Ca2IrAuAs2 (P-6m2) by the learned potential PET-MAD, at its own relaxed structure and not DFT's → volume in a learned potential, at its own relaxed structure 21.93 Å³ per atom, formation energy in a learned potential, at its own relaxed structures -0.868 eV per atom, energy above rivals in a learned potential, at its own relaxed structures 64 meV per atom
TiIr2Zn (P4/mmm) by the learned potential PET-MAD, at its own relaxed structure and not DFT's → volume in a learned potential, at its own relaxed structure 14.33 Å³ per atom, formation energy in a learned potential, at its own relaxed structures -0.686 eV per atom, energy above rivals in a learned potential, at its own relaxed structures 130 meV per atom
RbAl2PTe6 (P1) by the learned potential PET-MAD, at its own relaxed structure and not DFT's → volume in a learned potential, at its own relaxed structure 35.11 Å³ per atom, formation energy in a learned potential, at its own relaxed structures -0.497 eV per atom, energy above rivals in a learned potential, at its own relaxed structures 54 meV per atom
MoSi3 (Pm-3n) by the learned potential PET-MAD, at its own relaxed structure and not DFT's → volume in a learned potential, at its own relaxed structure 13.55 Å³ per atom, formation energy in a learned potential, at its own relaxed structures 0.099 eV per atom, energy above rivals in a learned potential, at its own relaxed structures 449 meV per atom
NaTlI (Cmcm) by the learned potential PET-MAD, at its own relaxed structure and not DFT's → volume in a learned potential, at its own relaxed structure 34.36 Å³ per atom, formation energy in a learned potential, at its own relaxed structures -0.918 eV per atom, energy above rivals in a learned potential, at its own relaxed structures 75 meV per atom
Ra2PdH4 (Cmc21) by the learned potential PET-MAD, at its own relaxed structure and not DFT's → volume in a learned potential, at its own relaxed structure 19.92 Å³ per atom, formation energy in a learned potential, at its own relaxed structures -0.492 eV per atom
Au2Th2ON (P-4m2) by the learned potential PET-MAD, at its own relaxed structure and not DFT's → volume in a learned potential, at its own relaxed structure 20.45 Å³ per atom, formation energy in a learned potential, at its own relaxed structures -1.882 eV per atom, energy above rivals in a learned potential, at its own relaxed structures 86 meV per atom
BaIrSi (P2_13) by the learned potential PET-MAD, at its own relaxed structure and not DFT's → volume in a learned potential, at its own relaxed structure 24.25 Å³ per atom, formation energy in a learned potential, at its own relaxed structures -0.843 eV per atom, energy above rivals in a learned potential, at its own relaxed structures 51 meV per atom
KNi3SnS2 (R-3m) by the learned potential PET-OMATPES, at its own relaxed structure and not DFT's → volume in a learned potential, at its own relaxed structure 20.54 Å³ per atom, formation energy in a learned potential, at its own relaxed structures -0.540 eV per atom, energy above rivals in a learned potential, at its own relaxed structures 101 meV per atom
Mg2AlNbO6 (R3) by the learned potential PET-MAD, at its own relaxed structure and not DFT's → volume in a learned potential, at its own relaxed structure 10.05 Å³ per atom, formation energy in a learned potential, at its own relaxed structures -3.044 eV per atom, energy above rivals in a learned potential, at its own relaxed structures 50 meV per atom
Mo2TcB4C (P-6m2) by the learned potential PET-MAD, at its own relaxed structure and not DFT's → volume in a learned potential, at its own relaxed structure 9.54 Å³ per atom, formation energy in a learned potential, at its own relaxed structures -0.356 eV per atom, energy above rivals in a learned potential, at its own relaxed structures 93 meV per atom
Cs2Ir3Ge3 (P-6m2) by the learned potential PET-MAD, at its own relaxed structure and not DFT's → volume in a learned potential, at its own relaxed structure 27.36 Å³ per atom, formation energy in a learned potential, at its own relaxed structures -0.244 eV per atom, energy above rivals in a learned potential, at its own relaxed structures 118 meV per atom
BaPdSbF (P4/nmm) by the learned potential PET-MAD, at its own relaxed structure and not DFT's → volume in a learned potential, at its own relaxed structure 23.20 Å³ per atom, formation energy in a learned potential, at its own relaxed structures -2.092 eV per atom, energy above rivals in a learned potential, at its own relaxed structures 39 meV per atom
ordered K0.5Li0.5O (P6_3/mmc) by the learned potential PET-MAD, at its own relaxed structure and not DFT's → volume in a learned potential, at its own relaxed structure 12.65 Å³ per atom, formation energy in a learned potential, at its own relaxed structures -1.334 eV per atom, energy above rivals in a learned potential, at its own relaxed structures 47 meV per atom
WSi (P2_13) by the learned potential PET-MAD, at its own relaxed structure and not DFT's → volume in a learned potential, at its own relaxed structure 14.19 Å³ per atom, formation energy in a learned potential, at its own relaxed structures -0.194 eV per atom, energy above rivals in a learned potential, at its own relaxed structures 39 meV per atom
CuAl2Se3Br2 (P-3m1) by the learned potential PET-MAD, at its own relaxed structure and not DFT's → volume in a learned potential, at its own relaxed structure 26.71 Å³ per atom, formation energy in a learned potential, at its own relaxed structures -0.884 eV per atom, energy above rivals in a learned potential, at its own relaxed structures 30 meV per atom